DFT results

formula & space group & theory & remark & ΔH$_{mix}$ relative to NaSi$_{6}$ (Cmcm) and NaGe$_{6}$ (Cmcm) [meV atom⁻¹] \\
\hline
NaSiGe5 & Cmc21 & r²SCAN & doubtful: the cell and its end members may not have kept one structure & 12.64 \\
NaSi3Ge3 & Cmc21 & HSE & doubtful: the cell and its end members may not have kept one structure & 21.10 \\